orthorhombic tantalum niobium nitride (TaNb5N6) in Imm2, uniaxial [001] strain of -1% by GGA-PBEsol -> mean atomic volume 10.6 A^3/atom
rhombohedral HgY2P2Br2 in R3m by r²SCAN -> ρ 4.788 g/cm³, mean nearest-neighbor separation 2.694 angstrom, cell length a 8.253 angstrom, lattice parameter c 21.17 angstrom, average first-shell bond length around the Hg site 2.496 angstrom